Computed values

UAs [Fm-3m] by DFT-HSE06 (remark: doubtful) => energy difference ΔE with respect to the Pm$\bar{3}$m phase -256.1 meV/atom
scandium gallium oxide Sc$_{3}$GaO [Pmmm] by RPA@r2SCAN => energy difference ΔE with respect to the Pm$\bar{3}$m phase 69.30 meV/atom
Si [Cmcm] by PET-OMAD-S (machine-learned potential) (remark: doubtful: it includes the strain energy of another functional's geometry) => energy difference ΔE with respect to the Pm$\bar{3}$m phase -5.88 meV/atom
plutonium sulfide PuS [P6$_{3}$/mmc], starting prototype: NiAs by DFT (LDA) (remark: doubtful: it includes the strain energy of another functional's geometry) => energy difference ΔE with respect to the Pm$\bar{3}$m phase -61.71 meV/atom
PbHfS3 [Pnma] by DFT-PBEsol => energy difference ΔE with respect to the Pm$\bar{3}$m phase -214.8 meV/atom
cesium magnesium fluoride CsMgF$_{3}$ [Pm$\bar{3}$m], initialized in the I4/mcm phase by PET-MAD-S 1.6 (machine-learned potential) => energy difference ΔE with respect to the Pm$\bar{3}$m phase 0.00 meV/atom
D022 Al$_{3}$Nb by rSCAN (remark: doubtful: it includes the strain energy of another functional's geometry) => energy difference ΔE with respect to the Pm$\bar{3}$m phase -169.7 meV/atom
samarium nickel oxide SmNiO$_{3}$ [Pm$\bar{3}$m], initialized in the P4/mmm phase by rVV10+U+SOC (remark: doubtful: it includes the strain energy of another functional's geometry) => energy difference ΔE with respect to the Pm$\bar{3}$m phase -0.03 meV/atom
cesium lead bromide CsPbBr$_{3}$ [Amm2] by DFT (LDA) => energy difference ΔE with respect to the Pm$\bar{3}$m phase -20.53 meV/atom
CdAg$_{3}$ intermetallic [Cmcm] by LDA (VWN) (remark: doubtful: it includes the strain energy of another functional's geometry) => energy difference ΔE with respect to the Pm$\bar{3}$m phase 13.79 meV/atom
α-Li$_{3}$N by B1WC (remark: doubtful: it includes the strain energy of another functional's geometry) => energy difference ΔE with respect to the Pm$\bar{3}$m phase -14.87 meV/atom